r2SCAN gives SnHgCuAgSe4 (space group I-4, No. 82) (remark: without LO-TO splitting) a highest phonon wavenumber at q = 0 (without LO–TO splitting) of 224 cm⁻¹.